Computed values

[PET-OMAD-S (machine-learned potential)] Ti3N2O3 (Cm), (010) in-plane biaxial strain of -0.5%: V/N = 11.2 Å^3/atom
[PBE+D3(BJ)] ordered In0.5Ga0.5S (P3m1): V/N = 23.9 Å^3/atom
[rigid-ion Morse (force field)] Sr2SnZrO6 (Amm2), pressurized to 2 GPa: V/N = 13.8 Å^3/atom
[LAK] Ru2IrNi (P2/m), pressurized to 20 GPa: V/N = 12.7 Å^3/atom
[DFT (LDA)] Ga2AlAs2Sb (Imm2), -2.25% axial strain in the [100] direction: E(ε) − E(0) = 4.252 meV per atom, axial stress under uniaxial loading (tensile positive) = -2.485 GPa
[DFT (LDA)] SrGa2Se4 (Cccm) (remark: doubtful): hole effective mass mh* harmonically averaged over directions = 0.654 m_e
[SCAN] Cu2CoSnS4 (Fmm2), +2% equibiaxial strain in (001), other strain components zero: magnetic moment = 0.00 μB/atom
[DFT (PBEsol)] Sb2AlFeO6 (Pmm2), fixed Sb2RuFeO6 cell: max. atomic spin moment ms = 3.877 μB